Computed values

[optB86b-vdW] CdCl₂ layer stacked antiparallel on SnSe₂ in the AbC CbA configuration, sites lettered from the bottom, anions in capitals, strained to a common lattice (remark: not checked against measurements; sensitive to the choice of valence shells): energy difference relative to the AbC AcB stacking configuration = 66.16 meV per unit cell, interlayer gap Δz between the interfacial atomic planes = 3.710 Å
[DFT (LDA)] HfSSe (Se-Hf-S from the bottom) on ZrS₂ bilayer with the top layer displaced halfway from the AbC AcB toward the AbC BaC stacking, sites lettered from the bottom, anions in capitals, strained to a common lattice (remark: not checked against measurements): energy difference relative to the AbC AcB stacking configuration = 15.45 meV per unit cell, interlayer gap Δz between the interfacial atomic planes = 2.997 Å, ΔV (top vacuum − bottom vacuum) = 95.2 mV